DFT results

CoNiCu in P3m1, trigonal, v_Co (q = 0), 27-atom host supercell, chemical potentials taken from the elemental phases / MACE-MPA-0 (machine-learned potential) / formation enthalpy 1.36 eV
orthorhombic perovskite BaTiO3, H_i (q = 0), 30-atom host supercell, chemical potentials taken from the elemental phases / revPBE (remark: doubtful: it includes the strain energy of another functional's geometry) / formation enthalpy 1.28 eV
Zn2SeTe in P3m1, (11-20) surface, 6.2 Å film / PBEsol / conduction band minimum below the vacuum level 3.53 eV
YPtCd, (110)-oriented film, around 8 angstroms thick, outermost cadmium swapped out for mercury / optB88-vdW / density of states N(E) averaged over approximately EF ± 0.2 eV 0.611 states/eV per atom
Th3Rh3Al2Ga in Amm2, orthorhombic / r2SCAN / formation energy from the elements -0.96 eV atom⁻¹
zinc-blende CdTe in F-43m, (110) surface, 9.4 Å film / PBE0@PBE / conduction band minimum below the vacuum level 3.43 eV [observed: CdTe (zinc blende, F-43m): electron affinity 4.28 eV (300 K)]
Ni2Cu3(0 0 1) in C2/m, monoclinic, 15.9 Å slab / MACE-MPA-0 (machine-learned potential) / surface formation energy 2.30 J/m²
Li4MgHg2Ge in R3m, neutral Li-on-Hg antisite (14-fold site), 32-atom cell, from the pure elements / PBEsol / formation enthalpy 0.39 eV
SnSi3Ge4 in Pmm2, neutral Sn vacancy, 32-atom cell / PBE / mean outward NN displacement Δr around the defect -0.352 Å / maximum displacement of a host atom from its unrelaxed position 0.580 Å
Zr2CN in P4/mmm, tetragonal / PET-OMAD-S (machine-learned potential) / volume per atom 12.2 Å³ per atom
TiTa2NbC4 in P2/m, monoclinic, Hf_Ta (site 2 of 2), with 25% hafnium / r2SCAN / density of states N(E) averaged over approximately EF ± 0.4 eV 0.298 states/eV per atom
AlB2P2As in Imm2, orthorhombic, Si_Al, 1 of 5 replaced / LAK / calculated max. energy gap near EF 0.828 eV / calculated gap between the highest occupied and lowest unoccupied levels 0.000 eV
SrPbTi2O6 in I-42m, tetragonal / PBEsol (remark: doubtful: the cell and its end members may not have kept one structure) / excess enthalpy over a mechanical mixture of I4/mcm SrTiO3 and I4/mcm PbTiO3 -0.729 meV atom⁻¹
KHg2 in Imma / r²SCAN+SOC (remark: doubtful: it includes the strain energy of another functional's geometry) / formation energy from the elements -0.33 eV atom⁻¹ [observed: formation enthalpy -20 kcal/mol (298 K)]
Sr2SnBiP2(1 1 0) in P4mm, tetragonal, 12.6 Å slab / r2SCAN / vacuum work function 3.74 eV
TiO2 in Fd-3m, cubic, Ge_Ti, 1 of 8 replaced / PBEsol / substitution energy E_sub 4.09 eV